Simulation summary

We ran PET-OMAD-S (machine-learned potential) on V4CrFe (space group P4/mmm) (-1% biaxial strain in the (001) plane) and found that its volume is 12 Å³/atom.
When In4SbPBi2 (space group I-4, no. 82) (+1% biaxial strain in the (001) plane) is calculated with r2SCAN+rVV10, the volume is 34 Å³/atom.
When ZrNiCuSi2 (space group I-4m2, no. 119) (-2.4% uniaxial strain along [100]) is calculated with LDA, the volume is 13 Å³/atom.
We ran PET-OMAD-S (machine-learned potential) on Pd2AuZn3 (space group P4/mmm, no. 123) (+1.5% biaxial strain in the (001) plane) and found that its volume is 14 Å³/atom.
When AgCuZn4 (space group P4/mmm, no. 123) is calculated with r2SCAN+D3(BJ), the volume is 16 Å³/atom.
We ran r2SCAN+SOC on CaBiTe3 (space group C2/m, no. 12) and found that its volume is 41 Å³/atom.
When Si5C3 (space group R3m, no. 160) (-2% uniaxial strain along [0001]) is calculated with HSE, the volume is 12 Å³/atom.
We ran EAM (force field) on Ta3W2Mo (space group P4/mmm, no. 123) and found that its volume is 17 Å³/atom.